Computed values

coherent epitaxial film of Al0.25Ga0.75As on the (001) surface of GaAs, As atom (bonded to 1 Al at 2.43 Å and 3 Ga at 2.45 to 2.48 Å; 4.1 Å from the defect's centre; 4.9 Å into the Al0.25Ga0.75As from the interface) at Ga on As's site (charge -1; spin moment 1 μB; 4.9 Å into the Al0.25Ga0.75As from the interface) in a stack by PBEsol ΔSCF on HSE06 geometries (remark: atoms' shifts narrowly missed their lab check; one small model of the interface; the alloy is an ordered stand-in; not converged with the cell's size; includes this model's interface dipole) -> initial-state part of the As 3d shift (relative to the mean line inside the GaAs without the defect) -0.40 eV, final-state (screening) part of the As 3d shift (relative to the mean line inside the GaAs without the defect) 0.05 eV